Q: What does HSE06//r2SCAN+rVV10 give for N adsorbed on clean Si(100)-p(2×2) with tilted dimers, 13.5 atoms/nm² (1.18 nm² cell) (remark: a rebuilt layer, which a real surface needn't reach; r2SCAN+rVV10 missed its lab check on level shifts)?
A: The shift of the vacuum level from the unmodified surface (against the potential deep in the slab) is -0.37 eV.

Q: What does HSE06//r2SCAN+rVV10 give for initially bare β-Si3N4(10-10), after adsorbing 1.5 H per nm² (1.32 nm² cell)?
A: The shift of the vacuum level from the unmodified surface (against the potential deep in the slab) is -0.34 eV.